Relaxed structures from a DFT study of interstitial Co in Zn4SeS3 (P-43m)

They can include metastable forms and reference structures, such as a clean host or a free molecule. Learned potentials proposed many of the starting structures, and made any amorphous part.

A periodic cell (CoS18Se6Zn24, charge +3), relaxed in r2SCAN:
49
Lattice="-5.4591 -5.4591 5.4591 -5.4591 5.4591 5.4591 -5.4591 0 -10.9182" pbc="T T T"
S -8.181 0.007 -8.16
Zn -6.875 1.422 -6.842
S -8.187 -2.903 -5.461
Se -10.897 0.007 -5.452
Se -5.481 0.006 -5.47
S -8.19 2.945 -5.461
Zn -9.504 1.412 -4.071
Zn -12.327 -1.358 -4.043
Zn -6.821 -1.418 -4.025
Zn -9.664 -3.911 -3.902
S -8.193 0.004 -2.755
S -10.844 2.822 -2.817
S -5.433 -2.701 -2.711
S -2.681 -0.016 -2.697
S -10.987 -2.643 -2.649
S -5.356 2.624 -2.633
S -13.693 0.013 -2.55
Zn -12.165 1.557 -1.56
Zn -6.794 -4.003 -1.387
Zn -9.499 -1.374 -1.394
Zn -4.022 -1.394 -1.371
Zn -6.862 1.354 -1.363
Zn -9.509 4.102 -1.415
S -8.232 2.723 -0.052
S -8.219 -2.744 -0.027
Se -16.264 0.02 -0.005
Co -13.645 -0.012 -0.007
Se -11.031 0.025 0.001
Se -5.459 -0.04 -0.001
Zn -9.469 -4.118 1.403
Zn -6.895 -1.393 1.372
Zn -1.424 -1.372 1.397
Zn -4.05 1.352 1.359
Zn -9.523 1.463 1.435
Zn -6.912 4.058 1.354
Zn -12.099 -1.553 1.562
S -13.598 0.01 2.55
S -5.559 2.623 2.626
S -5.483 -2.699 2.711
S -8.238 -0.016 2.693
Zn -4.281 3.903 3.897
Zn -6.85 -3.998 4.022
Zn -4.093 -1.42 4.028
Zn -9.465 -1.401 4.104
Zn -6.905 1.343 4.051
S -8.144 -2.736 5.506
Se -10.917 -0.02 5.459
S -8.154 2.713 5.484
Zn -9.583 1.457 6.846

A periodic cell (CoS18Se6Zn24, charge +3, atomic moments summing to 2.1 μB), relaxed in r2SCAN with forces of up to 0.17 eV/Å left:
49
Lattice="-5.4591 -5.4591 5.4591 -5.4591 5.4591 5.4591 -5.4591 0 -10.9182" pbc="T T T"
S -8.167 0 -8.193
Zn -6.875 1.396 -6.842
S -8.197 -2.759 -5.465
Se -10.902 -0.005 -5.467
Se -5.472 0 -5.455
S -8.193 2.793 -5.454
Zn -12.317 -1.362 -4.057
Zn -9.499 1.386 -4.064
Zn -6.838 -1.406 -4.025
Zn -9.625 -3.902 -3.927
S -10.853 2.795 -2.805
S -10.986 -2.665 -2.659
S -5.449 -2.715 -2.707
S -13.673 0.027 -2.654
S -8.197 -0.022 -2.726
S -2.703 -0.006 -2.719
S -5.387 2.636 -2.626
Zn -12.203 1.559 -1.521
Zn -6.845 -4.022 -1.385
Zn -9.53 -1.378 -1.379
Zn -4.022 -1.397 -1.387
Zn -6.904 1.372 -1.361
Zn -9.521 4.087 -1.399
S -8.221 -2.734 -0.016
Se -16.304 0.018 -0.024
Co -13.658 -0.017 -0.008
Se -10.98 0.022 0.022
Se -5.451 -0.029 -0.003
S -8.229 2.728 -0.014
Zn -9.489 -4.089 1.403
Zn -6.903 -1.394 1.378
Zn -1.385 -1.374 1.379
Zn -9.527 1.445 1.441
Zn -4.025 1.372 1.351
Zn -6.907 4.064 1.363
Zn -12.17 -1.542 1.562
S -5.525 2.642 2.63
S -5.465 -2.701 2.694
S -13.631 0.005 2.658
S -8.213 -0.008 2.71
Zn -4.205 3.913 3.899
Zn -6.835 -4.016 4.022
Zn -4.077 -1.395 4.017
Zn -9.469 -1.398 4.102
Zn -6.881 1.367 4.063
S -8.136 -2.731 5.475
Se -10.915 -0.011 5.457
S -8.152 2.732 5.466
Zn -9.541 1.445 6.828

A periodic cell (CoS18Se6Zn24, charge +3, atomic moments summing to 3.6 μB), relaxed in r2SCAN:
49
Lattice="-5.4591 -5.4591 5.4591 -5.4591 5.4591 5.4591 -5.4591 0 -10.9182" pbc="T T T"
Zn -6.841 -1.38 -9.528
S -8.14 0.008 -8.184
Zn -6.85 1.392 -6.823
Se -10.907 0.009 -5.468
S -8.174 -2.748 -5.441
Se -5.434 0.017 -5.44
S -8.178 2.795 -5.442
Zn -12.308 -1.357 -4.062
Zn -9.509 1.386 -4.066
Zn -6.817 -1.378 -4.022
Zn -9.599 -3.867 -3.9
S -10.842 2.803 -2.784
S -5.428 -2.685 -2.698
S -13.649 0.03 -2.651
S -8.198 0 -2.725
S -2.662 0.009 -2.698
S -10.978 -2.643 -2.643
S -5.374 2.645 -2.621
Zn -12.213 1.569 -1.514
Zn -6.811 -4.005 -1.39
Zn -9.503 -1.369 -1.371
Zn -4.007 -1.373 -1.38
Zn -6.888 1.358 -1.361
Zn -9.506 4.091 -1.379
S -8.188 -2.72 0.005
Se -16.257 0.036 -0.009
Co -13.646 0.016 0.045
Se -11.001 0.019 0.042
Se -5.439 -0.018 0.013
S -8.191 2.738 -0.006
Zn -9.463 -4.089 1.421
Zn -6.888 -1.377 1.417
Zn -4.011 1.369 1.387
Zn -9.526 1.469 1.434
Zn -6.861 4.084 1.377
Zn -12.186 -1.561 1.562
S -5.439 -2.682 2.713
S -13.617 0.022 2.666
S -8.217 0.019 2.715
S -5.503 2.664 2.652
Zn -4.145 3.919 3.918
Zn -6.819 -3.994 4.036
Zn -4.047 -1.375 4.042
Zn -9.468 -1.381 4.098
Zn -6.873 1.38 4.061
S -8.145 -2.73 5.483
Se -10.895 0.015 5.459
S -8.152 2.742 5.466
Zn -9.524 1.452 6.855

A periodic cell (CoS18Se6Zn24, charge +1, atomic moments summing to 2 μB), relaxed in r2SCAN with forces of up to 0.12 eV/Å left:
49
Lattice="-5.4591 -5.4591 5.4591 -5.4591 5.4591 5.4591 -5.4591 0 -10.9182" pbc="T T T"
S -8.181 0.002 -8.184
Zn -6.871 1.403 -6.845
S -8.187 -2.764 -5.462
Se -10.911 0.004 -5.46
Se -5.463 0.002 -5.46
S -8.188 2.793 -5.462
Zn -9.501 1.402 -4.074
Zn -9.6 -3.961 -3.978
Zn -6.85 -1.404 -4.048
S -10.875 2.776 -2.777
S -10.958 -2.685 -2.688
S -5.454 -2.713 -2.723
S -13.656 0.013 -2.681
S -8.194 -0.001 -2.735
S -2.711 -0.003 -2.719
S -5.411 2.679 -2.678
Zn -12.232 1.501 -1.487
Zn -6.843 -4.038 -1.406
Zn -9.512 -1.386 -1.387
Zn -4.045 -1.397 -1.393
Zn -6.872 1.377 -1.379
Zn -9.506 4.084 -1.402
S -8.195 -2.732 -0.007
Se -16.343 0.012 -0.006
Co -13.643 -0.021 -0.006
Se -10.951 0.013 0.004
Se -5.461 -0.017 -0.002
S -8.205 2.729 -0.014
Zn -9.492 -4.081 1.397
Zn -6.871 -1.398 1.395
Zn -1.406 -1.385 1.388
Zn -9.531 1.427 1.416
Zn -4.047 1.375 1.377
Zn -6.881 4.068 1.375
Zn -12.21 -1.485 1.502
S -5.462 -2.715 2.723
S -13.636 0.012 2.679
S -8.208 -0.004 2.716
S -5.506 2.676 2.676
Zn -6.847 -4.033 4.042
Zn -4.065 -1.403 4.047
Zn -4.168 3.972 3.956
Zn -9.496 -1.391 4.085
Zn -6.885 1.375 4.061
S -8.171 -2.731 5.473
Se -10.918 0.005 5.459
S -8.179 2.726 5.465
Zn -6.869 -1.376 6.86
Zn -9.532 1.421 6.865

A periodic cell (CoS18Se6Zn24, charge -1), relaxed in r2SCAN:
49
Lattice="-5.4591 -5.4591 5.4591 -5.4591 5.4591 5.4591 -5.4591 0 -10.9182" pbc="T T T"
Zn -6.91 1.362 -6.935
S -8.232 -2.73 -5.58
Se -5.482 -0.009 -5.529
S -8.234 2.681 -5.545
Se -10.823 -5.371 -5.377
Zn -6.93 -1.388 -4.181
Zn -4.075 1.341 -4.107
Zn -9.554 1.402 -4.109
Zn -8.832 -3.477 -3.385
S -11.028 -2.733 -2.774
S -5.407 -2.661 -2.793
S -2.711 -0.003 -2.76
S -10.995 2.678 -2.788
S -5.457 2.69 -2.774
S -8.201 0.065 -2.749
Co -7.342 -2.197 -1.882
Zn -9.641 -1.378 -1.474
Zn -12.395 1.366 -1.467
Zn -4.051 -1.381 -1.432
Zn -6.87 1.42 -1.415
Zn -9.604 3.941 -1.418
S -8.27 -2.668 0.04
Se -10.995 -0.003 -0.029
Se -5.48 -0.001 -0.015
S -8.222 2.691 0.003
Zn -12.343 -1.51 1.319
Zn -6.905 -1.393 1.391
Zn -9.579 1.359 1.374
Zn -4.077 1.406 1.381
Zn -6.89 4.005 1.404
S -5.509 -2.747 2.681
S -13.689 -0.241 2.695
S -8.222 0.008 2.727
S -2.77 -0.037 2.663
S -5.487 2.701 2.732
Zn -9.513 -1.456 4.007
Zn -4.111 -1.42 3.989
Zn -12.336 1.089 4.047
Zn -6.793 -4.154 4.083
Zn -6.884 1.385 4.061
Zn -4.162 4.103 4.086
S -8.202 -2.78 5.399
Se -5.487 -0.034 5.429
S -8.207 2.732 5.432
Se -10.887 -0.099 5.475
Zn -6.823 4.106 6.75
Zn -6.921 -1.424 6.802
Zn -9.544 1.416 6.826
S -8.253 -0.035 8.132

A periodic cell (CoS18Se6Zn24, charge -1, atomic moments summing to 1.8 μB), relaxed in r2SCAN:
49
Lattice="-5.4591 -5.4591 5.4591 -5.4591 5.4591 5.4591 -5.4591 0 -10.9182" pbc="T T T"
Zn -6.91 1.351 -6.939
S -8.245 -2.776 -5.676
Se -5.469 -0.015 -5.518
S -8.238 2.652 -5.547
Se -10.819 -5.374 -5.371
Zn -6.959 -1.444 -4.295
Zn -4.077 1.339 -4.061
Zn -9.563 1.378 -4.115
Zn -8.79 -3.411 -3.391
S -11.061 -2.747 -2.783
S -10.991 2.639 -2.776
S -5.452 2.695 -2.764
S -2.682 0.022 -2.74
S -8.189 0.089 -2.715
Co -7.312 -2.026 -1.991
Zn -12.401 1.305 -1.507
Zn -9.666 -1.457 -1.446
Zn -3.95 -1.358 -1.377
Zn -6.869 1.454 -1.395
Zn -9.605 3.899 -1.409
Se -10.983 -0.012 -0.014
Se -5.471 -0.002 -0.009
S -8.216 2.703 0.038
S -8.207 -2.693 0.108
Zn -12.345 -1.537 1.316
Zn -6.877 -1.375 1.445
Zn -9.558 1.361 1.39
Zn -4.078 1.413 1.386
Zn -6.87 4.043 1.401
S -13.757 -0.319 2.643
S -5.505 -2.761 2.689
S -2.767 -0.034 2.656
S -5.488 2.714 2.724
S -8.22 0.01 2.751
S -10.769 2.807 2.765
Zn -12.524 1.126 3.942
Zn -9.551 -1.422 4.03
Zn -4.105 -1.423 3.953
Zn -6.789 -4.131 4.117
Zn -6.871 1.394 4.065
Zn -4.165 4.093 4.095
S -8.233 -2.762 5.397
Se -5.484 -0.058 5.419
Se -10.974 -0.015 5.406
S -8.162 2.723 5.476
Zn -6.937 -1.434 6.801
Zn -9.566 1.408 6.806
Zn -6.789 4.106 6.784
S -8.288 -0.06 8.104

A periodic cell (CoS18Se6Zn24, charge -3), relaxed in r2SCAN with forces of up to 0.12 eV/Å left:
49
Lattice="-5.4591 -5.4591 5.4591 -5.4591 5.4591 5.4591 -5.4591 0 -10.9182" pbc="T T T"
Zn -6.808 1.23 -6.932
Se -5.346 -0.161 -5.621
S -8.236 2.408 -5.596
S -8.212 -2.612 -5.524
Zn -9.655 -3.917 -4.212
Zn -4.033 1.261 -4.185
Zn -6.806 -1.335 -4.122
Zn -9.592 1.312 -4.066
Zn -7.253 3.574 -3.702
S -11.061 -2.686 -2.775
S -8.244 -0.114 -2.767
S -2.703 -0.04 -2.755
S -11.031 2.671 -2.806
S -5.45 -2.683 -2.723
Zn -9.025 3.667 -1.912
Zn -7.282 1.848 -1.827
Zn -6.852 -3.933 -1.377
Zn -9.556 -1.509 -1.445
Zn -4.106 -1.31 -1.367
Zn -12.363 1.366 -1.37
Zn -14.135 -0.801 -0.54
Se -0.078 -0.009 -0.061
Se -5.589 0.09 -0.114
Se -10.824 0.008 -0.031
S -8.186 -2.683 0.051
S -8.185 2.713 0.203
Co -12.799 0.353 1.039
Zn -6.841 -1.305 1.367
Zn -4.219 1.384 1.382
Zn -9.53 1.389 1.453
Zn -6.781 3.967 1.491
S -2.78 -0.044 2.606
S -10.684 -2.853 2.677
S -5.499 -2.73 2.681
S -8.19 -0.006 2.763
S -5.383 2.753 2.803
S -13.897 0.446 2.862
Zn -6.915 -4.059 4.012
Zn -9.511 -1.438 4.029
Zn -4.102 -1.355 3.98
Zn -6.826 1.449 3.981
Se -5.563 -0.065 5.418
Se -10.974 -0.038 5.401
S -8.25 2.705 5.392
S -8.238 -2.776 5.455
Zn -7.006 -1.38 6.848
Zn -9.587 1.38 6.795
Zn -6.903 4.014 6.783
S -8.27 0.035 8.149

A periodic cell (CoS18Se6Zn24, charge -3, atomic moments summing to 1.8 μB), relaxed in r2SCAN with forces of up to 0.20 eV/Å left:
49
Lattice="-5.4591 -5.4591 5.4591 -5.4591 5.4591 5.4591 -5.4591 0 -10.9182" pbc="T T T"
Zn -6.823 1.151 -6.915
S -8.378 2.23 -5.685
Se -5.308 -0.201 -5.642
S -8.232 -2.691 -5.452
Zn -4.067 1.274 -4.191
Zn -9.765 -3.915 -4.081
Zn -6.802 -1.329 -4.143
Zn -9.65 1.242 -4.045
Zn -7.494 3.497 -3.853
S -8.223 -0.117 -2.759
S -2.703 -0.008 -2.773
S -11.053 2.627 -2.771
S -5.409 -2.65 -2.748
S -11.125 -2.646 -2.676
Zn -8.999 3.688 -1.96
Zn -7.195 1.799 -1.784
Zn -9.53 -1.489 -1.405
Zn -4.083 -1.29 -1.387
Zn -12.4 1.26 -1.413
Zn -6.796 -3.836 -1.329
Zn -14.096 -0.866 -0.517
Se -5.581 0.106 -0.13
Se -0.072 -0.012 -0.016
Se -10.65 0.109 0.014
S -8.175 -2.663 0.096
S -8.117 2.804 0.141
Co -12.76 0.45 0.956
Zn -6.834 -1.286 1.38
Zn -4.216 1.379 1.4
Zn -9.384 1.481 1.47
Zn -6.736 4.024 1.479
S -10.778 -2.769 2.577
S -2.796 -0.104 2.606
S -5.507 -2.743 2.68
S -8.152 0.015 2.787
S -5.386 2.767 2.797
S -13.847 0.572 2.945
Zn -6.913 -4.071 4.041
Zn -9.544 -1.431 3.974
Zn -4.099 -1.415 4.006
Zn -6.79 1.454 4.008
S -8.289 -2.78 5.425
Se -5.586 -0.13 5.426
Se -10.945 -0.004 5.379
S -8.237 2.721 5.37
Zn -7.054 -1.411 6.84
Zn -9.566 1.409 6.773
Zn -6.893 3.975 6.797
S -8.326 0.003 8.102

A periodic cell (CoS18Se6Zn24, charge -2, atomic moments summing to 0.9 μB), relaxed in r2SCAN with forces of up to 0.11 eV/Å left:
49
Lattice="-5.4591 -5.4591 5.4591 -5.4591 5.4591 5.4591 -5.4591 0 -10.9182" pbc="T T T"
Zn -6.92 1.336 -6.922
S -8.235 -2.768 -5.685
S -8.248 2.668 -5.557
Se -5.504 -0.044 -5.496
Se -10.825 -5.376 -5.379
Zn -6.994 -1.479 -4.156
Zn -9.535 1.411 -4.078
Zn -8.801 -3.4 -3.353
S -11.141 -2.762 -2.807
S -11.001 2.668 -2.781
S -2.694 0.014 -2.746
S -8.17 0.144 -2.716
Co -7.358 -2.175 -1.893
Zn -9.626 -1.474 -1.553
Zn -12.379 1.323 -1.485
Zn -3.99 -1.378 -1.404
Zn -6.866 1.49 -1.407
Zn -9.602 3.921 -1.406
Se -10.953 -0.036 -0.05
Se -5.478 0.007 -0.024
S -8.216 2.71 0.048
S -8.226 -2.642 0.126
Zn -9.51 -4.11 1.335
Zn -12.331 -1.533 1.302
Zn -6.885 -1.371 1.437
Zn -9.591 1.372 1.402
Zn -4.081 1.41 1.356
Zn -6.877 4.034 1.412
S -13.73 -0.328 2.647
S -10.886 -2.761 2.676
S -5.503 -2.753 2.691
S -2.787 -0.03 2.651
S -5.479 2.704 2.725
S -10.781 2.817 2.727
S -8.207 0.028 2.752
Zn -9.533 -1.422 3.998
Zn -4.1 -1.426 3.97
Zn -12.431 1.087 3.958
Zn -6.79 -4.145 4.091
Zn -6.868 1.393 4.076
Zn -4.16 4.101 4.086
S -8.228 -2.767 5.368
Se -10.933 -0.058 5.436
Se -5.474 -0.041 5.44
S -8.172 2.73 5.472
Zn -6.966 -1.424 6.789
Zn -9.563 1.416 6.813
Zn -6.805 4.115 6.785
S -8.282 -0.037 8.113

A periodic cell (CoS18Se6Zn24, atomic moments summing to 1.1 μB), relaxed in r2SCAN with forces of up to 0.12 eV/Å left:
49
Lattice="-5.4591 -5.4591 5.4591 -5.4591 5.4591 5.4591 -5.4591 0 -10.9182" pbc="T T T"
Zn -6.889 1.368 -6.875
S -8.249 -2.809 -5.587
Se -5.5 -0.045 -5.486
S -8.208 2.706 -5.484
Zn -6.974 -1.488 -4.221
Zn -9.519 -4.061 -4.071
Zn -4.12 1.337 -4.061
Zn -9.565 1.397 -4.106
S -10.97 -2.77 -2.764
S -2.73 0.007 -2.737
S -8.204 0.07 -2.717
S -10.938 2.702 -2.744
S -5.464 2.723 -2.748
Co -7.124 -1.712 -1.864
Zn -12.335 1.333 -1.471
Zn -9.585 -1.457 -1.448
Zn -4.011 -1.404 -1.382
Zn -6.865 1.433 -1.392
Zn -9.54 4.018 -1.409
S -8.206 -2.745 0.036
Se -10.948 -0.038 -0.032
Se -5.461 -0.001 0.004
S -8.201 2.732 0.013
Zn -9.52 1.343 1.348
Zn -12.337 -1.436 1.375
Zn -6.88 -1.406 1.411
Zn -4.062 1.406 1.405
Zn -6.87 4.052 1.408
S -5.483 -2.758 2.696
S -13.691 -0.059 2.691
S -8.202 -0.009 2.73
S -2.748 -0.023 2.71
S -10.818 2.716 2.746
S -5.475 2.715 2.731
Zn -9.54 -1.407 4.046
Zn -4.101 -1.419 4
Zn -12.37 1.32 4.003
Zn -6.864 -4.07 4.054
Zn -6.876 1.389 4.057
Zn -4.081 4.049 4.054
S -8.215 -2.749 5.428
Se -10.954 -0.019 5.435
Se -5.476 -0.034 5.436
S -8.18 2.71 5.477
Se -5.472 5.444 5.453
Zn -6.893 -1.432 6.819
Zn -9.546 1.378 6.823
Zn -6.858 4.046 6.855
S -8.223 -0.046 8.138

A periodic cell (CoS18Se6Zn24, charge +2, atomic moments summing to 2.8 μB), relaxed in r2SCAN:
49
Lattice="-5.4591 -5.4591 5.4591 -5.4591 5.4591 5.4591 -5.4591 0 -10.9182" pbc="T T T"
S -8.178 0 -8.19
Zn -6.872 1.386 -6.851
S -8.192 -2.781 -5.464
Se -10.908 0.014 -5.467
Se -5.473 0.013 -5.453
S -8.194 2.81 -5.46
Zn -9.508 1.384 -4.063
Zn -6.837 -1.403 -4.038
Zn -9.624 -3.906 -3.926
S -10.851 2.802 -2.793
S -10.984 -2.655 -2.662
S -5.457 -2.719 -2.721
S -13.674 0.018 -2.663
S -8.191 0 -2.735
S -2.703 -0.011 -2.704
S -5.39 2.65 -2.647
Zn -12.202 1.541 -1.525
Zn -6.82 -4.032 -1.38
Zn -9.494 -1.384 -1.385
Zn -4.046 -1.399 -1.392
Zn -6.87 1.362 -1.356
Zn -9.518 4.096 -1.379
S -8.205 -2.737 -0.007
Se -16.304 0.018 -0.02
Co -13.669 -0.024 -0.007
Se -10.975 0.02 0.008
Se -5.456 -0.03 0.001
S -8.221 2.724 -0.022
Zn -9.482 -4.095 1.408
Zn -6.873 -1.398 1.389
Zn -1.404 -1.382 1.384
Zn -9.517 1.438 1.439
Zn -4.042 1.363 1.355
Zn -6.904 4.074 1.363
Zn -12.166 -1.525 1.545
S -5.534 2.652 2.639
S -5.458 -2.709 2.718
S -13.634 0.017 2.662
S -8.212 -0.015 2.71
Zn -4.198 3.912 3.898
Zn -6.851 -4.014 4.018
Zn -4.079 -1.394 4.034
Zn -9.48 -1.394 4.093
Zn -6.897 1.367 4.053
S -8.152 -2.733 5.481
Se -10.914 -0.013 5.462
S -8.167 2.731 5.465
Zn -6.862 -1.36 6.844
Zn -9.556 1.44 6.838

A periodic cell (CoS18Se6Zn24, charge +2, atomic moments summing to 2.7 μB), relaxed in r2SCAN with forces of up to 0.12 eV/Å left:
49
Lattice="-5.4591 -5.4591 5.4591 -5.4591 5.4591 5.4591 -5.4591 0 -10.9182" pbc="T T T"
S -8.143 -0.055 -8.188
Co -6.827 -1.434 -6.872
Zn -6.833 1.503 -6.873
S -8.155 -2.735 -5.501
Se -5.418 -0.02 -5.476
S -8.165 2.744 -5.461
Zn -9.392 1.294 -4.157
Zn -9.57 -4.171 -3.976
Zn -6.816 -1.427 -3.94
S -10.88 -2.722 -2.757
S -8.161 -0.01 -2.715
S -2.705 -0.043 -2.745
S -10.898 2.729 -2.735
S -5.43 2.697 -2.735
Zn -9.488 -1.422 -1.397
Zn -4.039 -1.415 -1.414
Zn -12.296 1.216 -1.429
Zn -6.801 1.375 -1.389
Zn -9.328 4.036 -1.408
S -8.164 -2.761 -0.027
Se -10.867 -0.031 -0.003
Se -5.428 -0.045 -0.002
S -8.129 2.691 0.006
Zn -4.131 1.489 1.277
Zn -12.248 -1.427 1.387
Zn -6.854 -1.417 1.382
Zn -9.473 1.373 1.39
Zn -6.814 4.051 1.386
Zn -9.391 -3.994 1.486
S -5.462 -2.78 2.676
S -13.571 -0.008 2.703
S -8.165 -0.032 2.71
S -10.867 2.688 2.726
S -5.435 2.705 2.725
Zn -6.849 -4.083 4.021
Zn -9.493 -1.408 4.043
Zn -4.212 -1.427 4.025
Zn -6.849 1.37 4.016
Zn -4.044 4.032 4.031
Zn -12.258 1.381 4.072
S -8.148 -2.754 5.426
Se -10.886 -0.034 5.443
S -8.182 2.681 5.413
Se -5.464 0.001 5.463
Zn -6.832 4.025 6.671
Zn -6.852 -1.429 6.832
Zn -9.503 1.368 6.824
S -8.188 -0.048 8.148
Se -10.873 0.005 10.868

A periodic cell (CoS18Se6Zn24, atomic moments summing to 1.1 μB), relaxed in r2SCAN:
49
Lattice="-5.4591 -5.4591 5.4591 -5.4591 5.4591 5.4591 -5.4591 0 -10.9182" pbc="T T T"
Zn -6.869 1.389 -6.879
Zn -9.461 -1.384 -6.85
S -8.166 -2.754 -5.468
Se -5.481 0.001 -5.461
S -8.206 2.713 -5.495
Zn -9.52 -4.082 -4.102
Zn -6.854 -1.425 -4.069
Zn -9.519 1.402 -4.067
Zn -4.193 1.442 -4.017
S -10.92 -2.762 -2.765
S -8.187 -0.018 -2.761
S -2.713 -0.067 -2.657
S -13.604 -0.012 -2.726
S -10.91 2.736 -2.745
S -5.52 2.758 -2.71
Zn -9.552 -1.407 -1.475
Zn -4.093 -1.492 -1.387
Zn -12.281 1.396 -1.406
Zn -6.875 1.354 -1.406
Zn -9.525 4.066 -1.389
S -8.151 -2.677 -0.06
Se -10.907 -0.031 -0.012
Se -5.436 -0.012 -0.026
S -8.208 2.683 -0.037
Co -7.376 -4.454 1.064
Zn -6.876 4.004 1.322
Zn -12.353 -1.412 1.351
Zn -6.82 -1.405 1.397
Zn -9.509 1.37 1.389
Zn -4.035 1.397 1.358
S -5.391 -2.708 2.732
S -13.673 -0.034 2.688
S -8.155 -0.005 2.706
S -2.712 0.002 2.696
S -10.923 2.684 2.706
S -5.446 2.717 2.671
Zn -6.844 -4.034 4.02
Zn -9.471 -1.423 4.002
Zn -12.341 1.324 4.008
Zn -6.831 1.407 4.027
S -8.164 -2.718 5.436
Se -10.812 0.013 5.449
Se -5.439 0.003 5.436
S -8.146 2.721 5.449
Zn -6.838 -1.392 6.835
Zn -6.832 4.073 6.832
Zn -9.44 1.412 6.875
Zn -9.524 -1.41 9.471
Se -10.904 -0.006 10.874

A periodic cell (CoS18Se6Zn24, atomic moments summing to 1.1 μB), relaxed in r2SCAN with forces of up to 0.19 eV/Å left:
49
Lattice="-5.4591 -5.4591 5.4591 -5.4591 5.4591 5.4591 -5.4591 0 -10.9182" pbc="T T T"
S -8.173 -0.082 -8.082
Zn -6.86 1.418 -6.851
Zn -9.502 4.043 -6.864
S -8.18 -2.736 -5.435
Se -5.481 0.004 -5.446
S -8.191 2.735 -5.45
Zn -9.53 1.408 -4.062
Zn -9.481 -4.036 -4.002
Zn -12.325 -1.391 -4.022
Zn -6.871 -1.393 -4.04
S -2.792 -0.01 -2.751
S -10.887 -2.695 -2.689
S -5.472 -2.708 -2.695
S -13.658 0.007 -2.715
S -8.212 0.006 -2.736
S -10.926 2.735 -2.739
S -5.508 2.712 -2.724
Zn -6.856 -4.053 -1.373
Zn -9.511 -1.369 -1.36
Zn -4.078 -1.365 -1.353
Zn -12.322 1.414 -1.398
Zn -6.913 1.39 -1.389
Zn -9.55 4.066 -1.388
S -8.204 -2.737 0.018
Se -16.314 0.026 0.035
Se -10.939 0.014 0.023
Se -5.521 0.017 0.03
S -8.23 2.723 0.001
Co -2.082 1.04 1.061
Zn -9.552 -4.049 1.401
Zn -12.342 -1.384 1.416
Zn -6.896 -1.403 1.416
Zn -9.552 1.421 1.422
Zn -6.935 4.077 1.383
Zn -4.297 1.484 1.51
S -5.504 -2.758 2.737
S -8.223 0.005 2.727
S -13.645 -0.002 2.774
S -5.585 2.795 2.809
Zn -6.901 -4.118 4.039
Zn -9.591 -1.387 4.011
Zn -4.121 -1.48 4.095
Zn -6.928 1.363 4.106
S -8.175 -2.639 5.397
Se -10.937 -0.014 5.482
Se -5.47 -0.005 5.47
S -8.242 2.698 5.468
Zn -6.885 4.019 6.83
Zn -9.547 1.389 6.884

A periodic cell (CoS18Se6Zn24, charge +3), relaxed in r2SCAN with forces of up to 0.17 eV/Å left:
49
Lattice="-5.4591 -5.4591 5.4591 -5.4591 5.4591 5.4591 -5.4591 0 -10.9182" pbc="T T T"
S -7.939 -0.237 -7.988
Co -6.555 -1.615 -6.999
Zn -6.841 1.565 -6.869
S -7.988 -2.567 -5.624
Se -5.536 -0.097 -5.538
S -8.177 2.758 -5.471
Zn -9.365 1.261 -4.195
Zn -6.818 -1.43 -3.863
Zn -9.73 -4.321 -3.805
S -10.892 -2.69 -2.761
S -10.779 2.661 -2.817
S -8.172 -0.014 -2.701
S -2.724 -0.042 -2.746
S -5.462 2.689 -2.741
Zn -6.794 -4.072 -1.372
Zn -9.495 -1.409 -1.383
Zn -4.035 -1.417 -1.406
Zn -12.336 1.19 -1.397
Zn -6.818 1.353 -1.382
Zn -9.29 4.067 -1.342
S -8.18 -2.766 -0.029
Se -5.43 -0.062 0.015
Se -10.877 -0.025 0.007
S -8.125 2.68 0.025
Zn -4.343 1.709 1.099
Zn -12.266 -1.425 1.376
Zn -6.87 -1.419 1.403
Zn -9.491 1.38 1.398
Zn -6.831 4.066 1.39
Zn -9.347 -3.931 1.547
S -5.47 -2.783 2.676
S -13.565 -0.007 2.722
S -8.174 -0.021 2.699
S -10.864 2.686 2.751
S -5.465 2.734 2.759
Zn -6.869 -4.069 4.013
Zn -4.226 -1.452 4.029
Zn -9.504 -1.385 4.008
Zn -6.874 1.358 4.027
S -8.157 -2.727 5.41
Se -10.892 -0.043 5.441
Se -5.461 -0.004 5.434
S -8.187 2.688 5.422
Zn -6.847 4.039 6.659
Zn -6.857 -1.398 6.804
Zn -9.517 1.372 6.812
S -8.187 -0.032 8.128
Zn -9.481 -1.406 9.472
Se -10.874 0.019 10.849

A periodic cell (CoS18Se6Zn24, charge +1, atomic moments summing to 2 μB), relaxed in r2SCAN with forces of up to 0.19 eV/Å left:
49
Lattice="-5.4591 -5.4591 5.4591 -5.4591 5.4591 5.4591 -5.4591 0 -10.9182" pbc="T T T"
Co -5.406 -0.097 -8.228
Zn -6.958 1.439 -6.796
S -8.188 -2.698 -5.522
Se -5.473 -0.021 -5.484
S -8.267 2.727 -5.446
Zn -9.494 -3.968 -4.191
Zn -6.882 -1.413 -4.06
Zn -9.572 1.371 -4.058
S -5.499 2.707 -2.752
S -10.96 2.757 -2.756
S -10.958 -2.772 -2.748
S -8.224 -0.028 -2.746
S -2.776 -0.021 -2.738
Zn -6.93 -4.074 -1.422
Zn -9.548 -1.422 -1.41
Zn -4.132 -1.425 -1.447
Zn -6.86 1.344 -1.425
Zn -12.36 1.379 -1.443
Zn -9.44 3.92 -1.277
S -8.227 -2.742 -0.017
Se -10.978 -0.028 -0.032
Se -5.481 -0.036 -0.007
Se -0.059 -0.019 -0.01
S -8.165 2.631 0.048
Zn -9.535 -4.055 1.39
Zn -12.357 -1.425 1.388
Zn -6.892 -1.421 1.386
Zn -9.574 1.328 1.397
Zn -4.098 1.392 1.384
Zn -6.881 4.043 1.423
S -5.51 -2.755 2.724
S -8.236 -0.052 2.712
S -13.737 -0.026 2.704
S -2.733 -0.029 2.701
S -10.976 2.684 2.697
S -5.488 2.7 2.738
Zn -6.943 -4.049 4.05
Zn -9.586 -1.411 4.049
Zn -4.122 -1.401 4.029
Zn -6.898 1.346 4.021
Zn -4.094 4.052 4.04
S -8.254 -2.735 5.447
Se -11.003 -0.027 5.435
S -8.294 2.64 5.381
Se -5.5 -0.02 5.45
Zn -7.029 3.947 6.706
Zn -6.92 -1.421 6.832
Zn -9.613 1.352 6.846
S -8.237 -0.015 8.162
